First-principles data

Task: estimate the HSE06 result for monoclinic Ag₂Cu₃AuI₈ (C2, no. 5) (remark: doubtful: it includes the strain energy of another functional's geometry).
Answer: E_mix (ref. AgCu₂I₄ and AgAu₂I₄, both I4̄) -0.255 meV per atom